According to DD-r²SCANH, MnS₂O₆F₂ in P3̄, No. 147 has a theoretical widest gap near the Fermi level of 9.080 eV, a theoretical gap between filled and empty levels of 9.080 eV and a largest spin moment on one atom of 4.680 μB.
At the r2SCAN level, the (110) Zn₅ScMg₄ surface in P4/mmm, No. 123 (4.6 Å film) shows a mean distance to the nearest neighbour of 2.767 Å and a shortest distance between two atoms of 2.726 Å.